Calculated properties

PBE+D3(BJ) predicts that wurtzite silicon carbide (initially wurtzite) has a total (electronic + ionic) dielectric constant of 10.5. Experiment gives SiC (6H, P63mc) a static permittivity of 10.2 (low frequency). PBEsol predicts that ScGaAl2N4 [Pm] (+2.25% uniaxial strain along [010], other dimensions held) has a total (electronic + ionic) dielectric constant of 11.1. PBE predicts that SnGeO4 [Cmmm] (remark: doubtful) has a total (electronic + ionic) dielectric constant of 14.6. r2SCAN predicts that CsNiCl3-type cesium cadmium bromide has a total (electronic + ionic) dielectric constant of 9.8. PBE+D3(BJ) gives P2Se3 [P21/c] a total (electronic + ionic) dielectric constant of 12.4. LDA gives zinc-blende aluminum phosphide a total (electronic + ionic) dielectric constant of 10.5. Experiment gives it a static permittivity of 9.8 (zincblende, 298 K). PBEsol gives layered hexagonal aluminum nitride [P63/mmc] (+1.5% isotropic strain within the (10-10) plane) a total (electronic + ionic) dielectric constant of 36.1. In experiments on AlN (phase not stated), the static permittivity is 9 (gate dielectric). PBE predicts that type-VIII clathrate silicon (ε = +3.6% along [001], all other strain components zero) has a total (electronic + ionic) dielectric constant of 12.3. When unstrained Si (Fd-3m) is measured, the static permittivity is 11.9 (bulk).